Calculations on La3CuO2S3 (Pnma) with r²SCAN yield a CBM effective mass of 1.30 m_e. With r2SCAN+rVV10, we obtain for C6H8Ag2N4O6S (P-1) a CBM effective mass of 3.70 m_e. Calculations on Tl3Sm2HoTe6 (C2/m) with r2SCAN+rVV10 yield a CBM effective mass of 0.59 m_e. Calculations on C19H17NO2 (P-1) with r2SCAN+rVV10 yield a CBM effective mass of 5.90 m_e. Calculations on K2RbP (Fm-3m) with r2SCAN+rVV10 yield a CBM effective mass of 0.21 m_e. Calculations on GaKH3BP2O10 (C2/c) with r²SCAN yield a CBM effective mass of 0.54 m_e. Calculations on IrTlBr6 (C2/m) with r2SCAN+rVV10 yield a CBM effective mass of 1.90 m_e. With r2SCAN+U+rVV10, we obtain for TiPuBr6 (C2/m) a CBM effective mass of 4.10 m_e.